Computed values

Within r²SCAN+U shifted to the HSE06 gap, B1 F1 Mn2 O3 (Pnma) is found to have a photon energy hν at the 1 per micron onset of direct absorption of 5.26 eV, a calculated excess of the optical onset over the energy gap of 1.24 eV, a photon energy hν at the 10 per micron onset of direct absorption of 6.17 eV, a coefficient of direct absorption for 589 nm light of 0.00 per μm and an ideal solar cell efficiency for a 0.5 μm thick absorber with direct absorption only of 0.0 %.

C6H9BBr3P (P21/c) was studied in r²SCAN+rVV10 shifted to the HSE06 gap, where its photon energy hν at the 1 per micron onset of direct absorption equals 5.06 eV, its calculated excess of the optical onset over the energy gap equals 0.05 eV, its photon energy hν at the 10 per micron onset of direct absorption equals 5.19 eV, its coefficient of direct absorption for 589 nm light equals 0.00 per μm and its ideal solar cell efficiency for a 0.5 μm thick absorber with direct absorption only equals 0.0 %.